First-principles data

HF2⁻-induced splitting of Si(OSiH3)F2-OSiH3 (SiO2 model cluster) at its Si–O bond under aqueous conditions, with 6 extra explicit water molecules and 1 M etchant, via an associative route | B3LYP-D4/C-PCM (remark: this method missed its lab check) | Gibbs energy rise at 25 °C (between the two points that set ωB97M-V's barrier) 44.1 kJ/mol
aqueous cleavage of the Sn-O bond of Sn(CH3)(OH)2-OSn(OH)2CH3 (a cluster model of a tin-oxo resist) by two HF, 3 extra explicit H2O, [preassociated etchant] = 1 M, via initial coordination of the entering group to the metal | B3LYP-D4/C-PCM (remark: this method missed its lab check; the metal has fewer neighbors than in many solids, so may react far more easily than its film; the metal may hold too few waters; ωB97M-V's barriers on metals are below measured ones; forms with a further bridge, which can be much lower, were left out) | Gibbs energy rise at 25 °C (between the two points that set ωB97M-V's barrier) 32.3 kJ/mol
hydrolytic Ti–N bond scission by H2O in aqueous solution (oxidised titanium nitride surface modelled as a TiF3-NH2 cluster), hydrolysis pathway, in pure water, 3 extra water molecules treated explicitly | B3LYP-D4/C-PCM (remark: this method missed its lab check; the metal has fewer neighbors than in many solids, so may react far more easily than its film; the metal may hold too few waters; ωB97M-V's barriers on metals are below measured ones) | Gibbs energy rise at 25 °C (between the two points that set ωB97M-V's barrier) 44.2 kJ/mol
the aqueous cleavage of the Si-Si bond of SiH3-SiH3 (a cluster model of silicon) by OH⁻, 1 further explicit water, etchant at 1 mol/L, associative path | B3LYP-D4/C-PCM (remark: this method missed its lab check; with so few waters the barrier may be far off) | Gibbs energy rise at 25 °C (between the two points that set ωB97M-V's barrier) 41.6 kJ/mol